a-SiO₂ model G O hop at site 62 (path O-Si⁴⁺-O, Si-O-Si 130°/134°, applied strain +5.0%); HSE06; energy change in the hop -0.560 eV; migration barrier 1.13 eV
a-SiO₂ with one VO and B migrating via Si³⁺–O–Si⁴⁺ (crossing no. 2, θ(Si–O–Si) = 117°, ε = +0.2%); PET-MAD (a learned potential); energy change in the hop 0.440 eV; migration barrier 0.97 eV